Computed values

Formula & Symmetry & Theory & Cell volume per atom [Å^3/atom] \\
\hline
BaSrCrWO6 & F-43m & DFT (r2SCAN) & 12.4 \\